{"compound": "A15 V3Sn", "system": "ε_[110] = -0.5%, uniaxial", "observed": "unstrained V3Sn (A15, Pm-3n): band gap 0 eV (a metal, no gap)", "method": "PBEsol", "calculated band gap [eV]": 0.0}
{"compound": "ZnCdTe2", "space_group": "P-4m2", "method": "HSE06", "remark": "doubtful: it includes the strain energy of another functional's geometry", "energy of mixing from CdTe and ZnTe in the F-43m structure [meV/atom]": 10.25}